| Compound | Space group | Case | Theory | Remark | Result | experimental value |
|---|---|---|---|---|---|---|
| CoCuGe2 | Pmn21 | +1% biaxial strain in the (100) plane, other dimensions held | PBEsol | - | density of states within about 0.2 eV of the Fermi level 0.411 states/eV per atom; energy relative to the unstrained cell 2.479 meV/atom; mean in-plane stress, positive in tension 2.853 GPa | - |
| MnFe2Co | C2/m, No. 12 | -3.6% axial strain in the [100] direction | LDA (VWN) | - | density of states within about 0.2 eV of the Fermi level 1.217 states/eV per atom; spin polarisation near the Fermi level 27.38 %; largest spin moment on one atom 2.332 μB | - |
| HfTe2 | - | sheet | PBEsol | - | density of states within about 0.2 eV of the Fermi level 0.241 states/eV per atom | - |
| Cd4ZnO5 | R-3m, No. 166 | (0001) biaxial strain, ε = +0.8% | PBEsol | doubtful | density of states within about 0.2 eV of the Fermi level 0.033 states/eV per atom | - |
| InBSb2 | R3m, No. 160 | under 3 GPa | WC | - | density of states within about 0.2 eV of the Fermi level 0.192 states/eV per atom; mean Fermi velocity 4.394 10⁵ m/s | - |
| Cu2Sb-type Fe2As | - | (001) biaxial strain, ε = +1.5% | PBE | - | density of states within about 0.2 eV of the Fermi level 0.877 states/eV per atom; spin polarisation near the Fermi level -68.44 %; largest spin moment on one atom 2.588 μB; energy relative to the unstrained cell 2.471 meV/atom; mean in-plane stress, positive in tension 2.424 GPa | unstrained Fe2As (Cu2Sb type, P4/nmm): ordered moment = 1.28 μB (for Fe, site M(I)) |
| PtNiAl2 | P4/mmm, No. 123 | under +3.38% shear between [010] and [001] | PBE | - | density of states within about 0.2 eV of the Fermi level 0.383 states/eV per atom; mean Fermi velocity 7.538 10⁵ m/s | - |
| ZnSiSb2 | R3m, No. 160 | - | LAK | - | density of states within about 0.2 eV of the Fermi level 0.156 states/eV per atom; mean Fermi velocity 4.631 10⁵ m/s | - |